Computed values

- monoclinic gallia, Gd incorporated on the Ga sublattice (GdGa), octahedral Ga site, neutral: DFT-HSE06 on-site force constant of Gd (softest direction) 14.5 eV/Å², on-site force constant of Gd (intermediate direction) 19.9 eV/Å², on-site force constant of Gd (stiffest direction) 24.3 eV/Å²